DFT results

formula	system	method	remark	result
amorphous SiO2 with 2.1 OSiMe3 and 2.1 OH per nm²	C atom (in C6H10; bonded to 3 H and C; one of 2 alike) of reacted 3-hexyne (turned into C7H13 (with CH3 from the slab, on Si)), coverage 0.69 per nm²	PBEsol ΔSCF on r²SCAN+rVV10 geometries	not checked against measurements; one small patch, and a learned potential made the glass; the surface is metastable, as it has a lower form; other products may be lower	core-level C 1s binding-energy shift (relative to C bonded to 3 H and C in gaseous hexyne) -1.10 eV
reactant-side complex (gas-phase protolysis, Al(C2H5)2Cl + HCl → Al(C2H5)Cl2 + C2H6)	2S+1 = 1	ωB97X-D3(BJ)	-	relative entropy at 298 K and 1 bar (vs. separated reactants) -127.8 J/(mol K); Hirshfeld fragment charge (first reactant) -0.21 e